First-principles data

amorphous Ga-Zn oxide (Ga:Zn = 1:5), O atom (bonded to 4 Zn; 2.79 Å from the defect) at an O vacancy holding two H (charge 0; as two H on metals; the missing O was bonded to 2 Ga and 1 Zn; nearest metals Ga at 1.7 Å, Zn at 1.9 Å, Ga at 2.9 Å, Zn at 3.4 Å and Zn at 3.6 Å) by r²SCAN (remark: such values missed their lab check; a learned potential made the glass; includes a lasting rearrangement of the glass) → quadrupole coupling C_Q of ¹⁷O -1.51 MHz, field-gradient asymmetry η 0.59
the aqueous equilibrium [Cu(H2O)4]⁺ + CN⁻ ⇌ [Cu(CN)(H2O)3] + H2O, ligand, in any protonation state: cyanide by PBE0-D3(BJ)/SMD//B3LYP-D4 with no outer waters (remark: the same calculation in ωB97M-V/SMD missed its lab check; the method's mean absolute error on like measurements is 8.8 log units) → log10 of the binding constant at 25 °C 19.6